Simulation summary

Within GGA-PBEsol, ordered Sc₂S₀.₅Se₂.₅ (space group C2/m) is found to have a formation energy of -1.68 eV per atom.
ZrIrCuAl (space group P4̄3m) was studied in HSE (remark: doubtful: it includes the strain energy of another functional's geometry), where its energy relative to the F-43m order equals 68.62 meV/atom.
RuCu3Al (space group I4mm) was studied in AM05 (remark: doubtful: it includes the strain energy of another functional's geometry), where its formation energy equals 0.06 eV per atom.
NbAu (space group P4/mmm) (-1% biaxial strain parallel to (001)) was studied in rSCAN, where its density of states within about 0.2 eV of the Fermi level equals 0.814 states/eV per atom and its mean Fermi velocity equals 5.600 10⁵ m/s.